Computed values

Ni5Ru3Si12 (C222); MACE-MPA-0 (machine-learned potential) (remark: doubtful: the cell and its end members may not have kept one structure); energy of mixing ΔE_mix (reference states: Ru2Si3 and Ni2Si3, both in space group P-4c2): 12.12 meV atom⁻¹